Calculations on the etch step HCl(g) → Cl (on 1 Al) + H (on 1 O), with the surface's O-Al and O-Al parted (HCl splitting its H-Cl bond, starting over Al and O) on amorphous Al2O3 with 7.2 F per nm² (1.11 nm² cell) with r²SCAN+rVV10 (remark: a surface atom is also pulled from its site; one patch of a glass that a learned potential made; the surface is metastable, as it has a lower form) yield a calculated thin-slab band gap including surface states with the products adsorbed of 4.61 eV.
With HSE06-D3(BJ)//r²SCAN+rVV10, we obtain for the reaction O-TaCl4* + H2O → O-TaCl3(OH)* + HCl (co-reactant's ligand exchange; following O-H* + TaCl5 → O-TaCl4* + HCl; the grafted Ta is bonded to two O of the surface) on hydroxylated monoclinic HfO2(-111), with 2.3 terminal OH and 2.3 bridging OH per nm² (1.31 nm² cell) (remark: the reference surface relaxed to a lower form; the saddle covers only part of the step; the surface rearranged as it relaxed) a calculated thin-slab band gap including surface states at the transition state of 4.47 eV.